Calculations on the (F_O + N_O) complex in periclase (MgO) (charge +1, spin 1/2, about C2 symmetry, nucleus: Mg with 4 O at 2.02 to 2.10 Å, 1 N at 2.10 Å and 1 F at 2.25 Å, 2.1 Å from the atom with the most spin, mean of 2 alike) with DD-PBE0 on HSE06 geometries (remark: the isotropic part lacks core polarization) yield an isotropic hyperfine constant a(²⁵Mg) of 3.02 MHz and an anisotropic ²⁵Mg hyperfine coupling constant b (A∥ = a + 2b) of -0.38 MHz.